Simulation summary

Task: estimate the HSE06 result for La₃Gd₅O₁₂ [I2₁2₁2₁, orthorhombic].
Answer: calculated lowest direct bandgap 5.22 eV

Task: estimate the HSE06 result for K₃Pm₃NpS₈ [R3̄m, rhombohedral] (remark: 4f levels left out).
Answer: calculated lowest direct bandgap 3.05 eV